First-principles data

We ran PET-MAD-S 1.6 (machine-learned potential) on Mg6Pd2Zn (space group P-3m1) (remark: without LO-TO splitting) and found that its highest zone-center phonon frequency is 315 cm-1. We ran DFT-PBEsol on VPt3 (space group Pm-3m) (+2% uniaxial strain along [111]) (remark: without LO-TO splitting) and found that its highest zone-center phonon frequency is 189 cm-1.